DFT results

According to DFT-PBEsol, substitutional silicon on the nitrogen site (next to 4 Sc and 2 Y) in N5Sc3Y2 [Immm, no. 71] (1 of 15 replaced) (remark: doubtful: the moment doesn't fit the electron count, so bands are partly filled on this k-mesh) has a net spin moment of the cell of 0.671 μB and a largest spin moment on one atom of 0.145 μB.

At the DFT-PBEsol level, substitutional zinc on the aluminum site in AlInO3 [R3c, no. 161] (1 of 8 replaced) (remark: doubtful) shows a net spin moment of the cell of 1 μB.

At the DFT-PBEsol level, a neutral Ti-on-Sr antisite in cubic SrTiO3 [Pm-3m] (40-atom cell) (remark: doubtful) shows a net spin moment of the cell of 1.982 μB.

According to DFT-PBEsol, Mg substituting for Al (site 2 of 4) in InGaAl2N4 [Cm] (1 in 8) (remark: doubtful) has a net spin moment of the cell of 0.286 μB and a largest spin moment on one atom of 0.052 μB.

At the DFT (LDA) level, a neutral silicon vacancy in diamond cubic silicon (supercell size: 54 atoms) (remark: doubtful) shows a net spin moment of the cell of 0.245 μB and a largest spin moment on one atom of 0.014 μB.

At the DFT-PBE level, a neutral barium vacancy in Ba2O6TiZr [Fm-3m, no. 225] (supercell size: 40 atoms) (remark: doubtful: the moment doesn't fit the electron count, so bands are partly filled on this k-mesh) shows a net spin moment of the cell of 0.645 μB and a largest spin moment on one atom of 0.037 μB.

According to PBE+D3(BJ), substitutional iron on the molybdenum site (next to 6 S) in ordered MoS1.5Se0.5 [Pmn21, no. 31] (12.5% Fe substitution) has a net spin moment of the cell of 1.997 μB and a largest spin moment on one atom of 1.788 μB.

According to DFT (r2SCAN), substitutional tin on the arsenic site in cubic boron arsenide [F-43m, no. 216] (1 of 27 replaced) (remark: doubtful) has a net spin moment of the cell of 0.424 μB and a largest spin moment on one atom of 0.042 μB.

According to r2SCAN+D3(BJ), substitutional sulfur on the bromine site in indium oxybromide [Pmmn, no. 59] (12.5% S substitution) has a net spin moment of the cell of 1.001 μB and a largest spin moment on one atom of 0.545 μB.

According to DFT-PBEsol, a neutral Si vacancy (site 2 of 5) in GeSi5N8 [Pm] (28-atom cell) has a net spin moment of the cell of 3.991 μB and a largest spin moment on one atom of 0.657 μB.

According to revPBE, substitutional germanium on the phosphorus site (site 1 of 2) in AsIn3P2 [P3m1, no. 156] (25% Ge substitution) (remark: doubtful) has a net spin moment of the cell of 0.115 μB and a largest spin moment on one atom of 0.021 μB.

At the DFT-PBEsol level, a neutral Mg vacancy in MgSnP2 [I-42d] (32-atom cell) (remark: doubtful: the moment doesn't fit the electron count, so bands are partly filled on this k-mesh) shows a net spin moment of the cell of 1.185 μB and a largest spin moment on one atom of 0.251 μB.

At the DFT-PBE level, a neutral indium vacancy in ordered In0.5Ga0.5S [Pmn21, no. 31] (supercell size: 32 atoms) (remark: doubtful) shows a net spin moment of the cell of 0.000 μB and a largest spin moment on one atom of 0.000 μB.

At the DFT (LDA) level, N substituting for S (next to 3 In) in InGaSSe [R3m] (1 in 8) (remark: doubtful: the moment doesn't fit the electron count, so bands are partly filled on this k-mesh) shows a net spin moment of the cell of 0.852 μB and a largest spin moment on one atom of 0.473 μB.

According to DFT (LDA), substitutional phosphorus on the sulfur site (site 1 of 3) in BeCd5S3Se3 [P3m1, no. 156] (1 of 12 replaced) (remark: doubtful) has a net spin moment of the cell of 0.427 μB and a largest spin moment on one atom of 0.067 μB.

According to DFT-PBE, substitutional nitrogen on the oxygen site (site 1 of 5) in K2NbO6Ta [C2, no. 5] (1 of 18 replaced) has a net spin moment of the cell of 1 μB and a largest spin moment on one atom of 0.242 μB.